* HfO2 (Pbca): HSE06 HSE06 integrated intensity of the strongest infrared band 679 km/mol per formula unit, ΣI_IR/V (all modes, HSE06) 87.63 km/mol per Å³, HSE06 intensity of the strongest IR band as a share of the total IR intensity 22 %, frequency of the highest optical mode at Γ calculated with the HSE06 hybrid functional, neglecting LO–TO splitting 797 cm^-1; vs experimental value: HfO2 (monoclinic, P21/c): highest zone-centre phonon = 774 cm⁻¹ (highest Raman-active mode, Raman spectroscopy)
* ScAl (Cmcm): r2SCAN (remark: the magnetic order is undecided) maximum local magnetic moment 0.23 Bohr magnetons, saturation magnetization 0.13 T, magnitude of the spin polarization at the Fermi level 23 %, energy by which FM order is favored over the best competing order 1 meV per magnetic atom
* CuNiO2 (C2/m), (100) surface: r²SCAN+U E_surf 0.78 J m⁻²
* Er6Cu6BeSi5 (P31m): r2SCAN (remark: 4f moments left out; the magnetic order is undecided) maximum local magnetic moment 0.06 Bohr magnetons, saturation magnetization 0.03 T, magnitude of the spin polarization at the Fermi level 0.00 %